formula; symmetry; case; theory; N(E) within ~0.2 eV of E_F [states/eV per atom]
Sn2Se3; P-3m1, No. 164; nanosheet, 1 layer; optB88-vdW; 0.497